Simulation summary

The band of the bend of CH bonded to two C and Ir (the highest in wavenumber of 5 such; 3 modes per cell) at the reacting site after the step O-H* + Ir(MeCp)(chd) → O-Ir(chd)* + MeCpH (chd = 1,3-cyclohexadiene) on (101) surface of α-cristobalite SiO2 with 4.9 Q³ silanols/nm² (1.6 nm² cell) was studied in GGA-PBEsol (remark: such values missed their lab check in r2SCAN+rVV10; the product may have lower forms), where its intensity-weighted centroid of the harmonic frequencies equals 1076 cm⁻¹.